Calculated properties

r2SCAN gives La2W2Si2C (space group C2/m, no. 12) (remark: metallic, and in good metals electrons carry most of the heat) a bulk over shear modulus of 1.80, a longitudinal sound speed of 4.95 km/s, a transverse sound speed of 2.80 km/s, a mean sound speed of 3.11 km/s, a Debye temperature of 344 K and a minimum lattice thermal conductivity of 0.81 W/(m K). r2SCAN gives FeRh5Ga2 (space group I4/mmm) (remark: metallic, and in good metals electrons carry most of the heat) a bulk over shear modulus of 2.32, a longitudinal sound speed of 5.72 km/s, a transverse sound speed of 2.99 km/s, a mean sound speed of 3.34 km/s, a Debye temperature of 417 K and a minimum lattice thermal conductivity of 1.1 W/(m K). r2SCAN gives Ta2CoNiIr2Zn2 (space group P-4m2, no. 115) (remark: metallic, and in good metals electrons carry most of the heat) a bulk over shear modulus of 3.87, a longitudinal sound speed of 4.62 km/s, a transverse sound speed of 2.02 km/s, a mean sound speed of 2.28 km/s, a Debye temperature of 282 K and a minimum lattice thermal conductivity of 0.83 W/(m K). r2SCAN predicts that Ca2HfTiAs4 (space group P2/m) (remark: metallic, and in good metals electrons carry most of the heat) has a bulk over shear modulus of 1.54, a longitudinal sound speed of 5.05 km/s, a transverse sound speed of 2.98 km/s, a mean sound speed of 3.30 km/s, a Debye temperature of 351 K and a minimum lattice thermal conductivity of 0.78 W/(m K).